DFT results

Within r2SCAN+rVV10, HfN(100) (Fm-3m) deposited on BiOF(001) (P4/nmm) is found to have a shortest distance across the interface of 2.05 Å and an interface dipole potential step ΔV of -1.34 eV. Im-3m Cr(100) on Fm-3m SrPo(100) was studied in r2SCAN+rVV10, where its shortest distance across the interface equals 2.88 Å and its interface dipole potential step ΔV equals 1.17 eV.